First-principles data

PBEsol run on Ti₄IrAu (space group P4/mmm), (110) surface plane, t_film = 4.3 Å finished: DOS within ~0.2 eV of E_F = 1.855 states/eV per atom
r2SCAN+rVV10 run on VRuNiGa (space group I-4m2), (100) surface plane, t_film = 3.8 Å finished: calculated E_g = 0.00 eV
r2SCAN+rVV10 run on HfZrSnSe₆ (space group R3) finished: cell volume per atom = 26.0 A^3/atom
PET-MAD-S 1.6+D3(BJ) (machine-learned potential) run on sodium yttrium chloride (Na₃YCl₆) (space group R-3) finished: heat of formation = -2.38 eV per atom
r2SCAN run on SrGa2Si2 (space group P-3m1), (11-20) surface, 6.3 Å film finished: average nearest-neighbor distance = 2.593 Å, vertical distance between the film's topmost and bottommost nuclei = 4.513 Å, shortest nearest-neighbor distance = 2.420 Å
PBEsol run on Cr6GaGe (space group Pm-3), Pb substituting for Ga, 1 in 4 finished: energy of substitution = 3.05 eV
HSE06 run on LaLu₂AlO₆ (space group Pmn2₁), (010) surface plane, t_film = 11.1 Å finished: E_vac − E_CBM = 1.44 eV
r2SCAN run on Ba₂AuAs (space group Immm) finished: density = 7.150 g cm⁻³, average nearest-neighbor distance = 3.454 Å, mean nearest-neighbour (NN) distance of arsenic for a coordination number of 8 = 3.454 Å